Simulation summary

Compound, Symmetry, Case, Method, Remark, Result
ordered In0.75Al0.25As0.5Sb0.5, #156, "(11-20)-oriented surface, film 4.4 angstroms in thickness", r²SCAN, -, ionization energy 5.5 eV
Sc5SnTe5, C2/m, "(100) surface, 12.2 Å film", r2SCAN+SOC, -, work function 3.9 eV
NbNiSi, #129, -, HSE06, -, density of states within about 0.2 eV of the Fermi level 0.613 states/eV per atom
CuAsF5, #15, "2D form, 1 layer thick", HSEsol, not the ground state, largest spin moment on one atom 0.819 μB
Rb2SnBr2Cl4, #139, -, HISS, -, computed band gap 4.0 eV
RuNi4, Immm, "(010) surface, 5.3 Å film", BEEF-vdW, -, density of states within about 0.2 eV of the Fermi level 1.644 states/eV per atom; spin polarisation near the Fermi level -21.01 %; largest spin moment on one atom 0.649 μB
ordered NbWS1.5Se2.5, #6, "neutral point defect V_W (next to 2 S and 4 Se), supercell of 24 atoms", rev-vdW-DF2, -, density of states within about 0.4 eV of the Fermi level 0.355 states/eV per atom
vanadyl dibromide, #71, "2D form, 1 layer thick", LDA, -, density of states within about 0.2 eV of the Fermi level 0.516 states/eV per atom; spin polarisation near the Fermi level 99.83 %; largest spin moment on one atom 1.191 μB